First-principles data

Compound; Space group; Method; Remark; Result
AgInSiTe4; I-4; PBEsol; doubtful: two programs disagree under PBEsol; "orientation-averaged phonon thermal conductivity at 300 K 2.034 W/m·K; c-axis phonon thermal conductivity κph at T = 300 K 1.744 W/m·K; average lattice thermal conductivity of the isotopically pure crystal at 300 K 2.071 W/m·K"
HfNb3CN3; P3m1; PBEsol+DMFT; -; calculated bandgap energy 0.00 eV